First-principles data

- FeCo (#13): r2SCAN density of electronic states g(E) within roughly 0.2 eV on either side of the Fermi level 0.575 states/eV per atom, spin polarisation of the electronic states near the Fermi level -54.83 %, highest spin magnetic moment among all atomic sites 2.778 μ_B [experimental value: FeCo (CuZn type, Pm-3m): ordered moment = 3 μB (for Fe, ordered state)]
- VCa3CAs2 (#187): PBE calculated density 3.509 g/cm³, mean nearest-neighbour distance 2.594 Å, cell length a 3.759 Å, unit-cell parameter c 12.88 Å, V-site bond length averaged over the 3 nearest neighbours 2.170 Å
- VTeF2 (#123), on the lattice of TaTeF2: r2SCAN+rVV10 magnetization M 0.3 μB per atom
- Zr2CrB2 (P4/mbm), on the lattice of Nb2CrB2: PBE magnetization M 0.1 μB per atom
- GaRbCs2F6 (#225): PBE isotropic Poisson ratio (VRH) 0.319, longitudinal sound velocity v_l (polycrystalline) 3.407 km s⁻¹, isotropic aggregate V_S 1.756 km s⁻¹, Θ_D (elastic) 214.1 K
- SnHfS4 (#10): r2SCAN+rVV10 (remark: without LO-TO splitting) maximum zone-center phonon frequency (no LO-TO splitting) 336 cm⁻¹
- Bi2Se3, 2D slab: PBE+D3(BJ) electron affinity 5.0 eV
- ordered Zr0.5Hf0.5O2 (#119), -1.5% biaxial strain in the (001) plane: r2SCAN electron band mass 0.70 m_0
- ordered BaZr0.5Ti0.5O3 (#123): PBE volume per atom 14 Å³ per atom
- ordered In0.5Al0.25Ga0.25Sb0.75As0.25 (#8): PBEsol bulk modulus B 50 GPa
- ordered Si0.5Ge0.5 (#6), -3% uniaxial strain along [001], other dimensions held: Tersoff (force field) strain energy 10.40 meV per atom, uniaxial normal stress (compression negative) -5.294 GPa
- MoSSe (P63mc), +1.6% biaxial strain in the (0001) plane: rev-vdW-DF2 lowest zone-center optical phonon frequency (negative if imaginary) 27.56 cm⁻¹